First-principles data

* amorphous Al$_2$O$_3$ with 7.2 OH/nm², inhibitor layer of butanal (bound by butanal → C4H8O*), surface cell area 1.11 nm²: rev-vdW-DF2//r2SCAN+rVV10 (remark: r2SCAN+rVV10 missed its lab check on layers' densities and losses; one patch of a glass that a learned potential made; the slab has a lower form; this layer may not form) saturation coverage (until sites run out or further molecules gain over 0.5 eV less than the first) 4.5 molecules per nm²
* bare Cu(111), inhibitor layer of 3-hexyne (bound by hexyne → C6H9* + ½ H2), 1.48 nm² cell: optB88-vdW//r2SCAN+rVV10 (remark: r2SCAN+rVV10 missed its lab check on layers' densities and losses) saturation coverage (until sites run out or further molecules gain over 0.7 eV less than the first) 3.4 molecules per nm²
* bare TiN(100), inhibitor layer of butanal (bound by butanal → C4H7O* + ½ H2), 1.78 nm² cell: RPBE//r2SCAN+rVV10 (remark: r2SCAN+rVV10 missed its lab check on layers' densities and losses) saturation coverage (until sites run out or further molecules gain over 0.7 eV less than the first) 5.0 molecules per nm²
* hydroxylated m-ZrO$_2$(-111) with 4.5 × 10¹⁴ bridging OH/cm², inhibitor layer of trimethoxy(propyl)silane (bound by Si(nPr)(OMe)3 + H* → SiC5H13O2* + CH4O), surface cell area 1.33 nm²: optB88-vdW//r2SCAN+rVV10 (remark: r2SCAN+rVV10 missed its lab check on layers' densities and losses; sensitive to the site) saturation coverage (until sites run out or further molecules gain over 1.0 eV less than the first) 2.3 molecules per nm²
* amorphous HfO$_2$ with 6.7 OH/nm², inhibitor layer of pivalic acid (bound by tBuCOOH + OH* → C5H9O2* + H2O), surface cell area 1.19 nm²: optB88-vdW//r2SCAN+rVV10 (remark: r2SCAN+rVV10 missed its lab check on layers' densities and losses; one patch of a glass that a learned potential made) saturation coverage (until sites run out or further molecules gain over 1.0 eV less than the first) 3.3 molecules per nm²
* amorphous SiO2 with 4.1 OH per nm², inhibitor layer of phenol (bound by phenol + OH* → C6H5O* + H2O), 1.45 nm² cell: optB88-vdW//r2SCAN+rVV10 (remark: r2SCAN+rVV10 missed its lab check on layers' densities and losses; one patch of a glass that a learned potential made; the slab has a lower form; this layer may not form) saturation coverage (until sites run out or further molecules gain over 0.7 eV less than the first) 4.1 molecules per nm²
* clean tungsten (110) surface, inhibitor layer of butanal (bound by butanal → C4H7O* + ½ H2), surface cell area 1.48 nm²: r2SCAN+rVV10 (remark: this method missed its lab check on layers' densities and losses) saturation coverage (until sites run out or further molecules gain over 2.0 eV less than the first) 4.0 molecules per nm²
* amorphous TiO$_2$ with 4.1 OH/nm², inhibitor layer of 3-hexyne (bound by hexyne + H* → C6H11*), surface cell area 1.46 nm²: r2SCAN+rVV10 (remark: this method missed its lab check on layers' densities and losses; one patch of a glass that a learned potential made; sensitive to the site) saturation coverage (until sites run out or further molecules gain over 0.7 eV less than the first) 2.7 molecules per nm²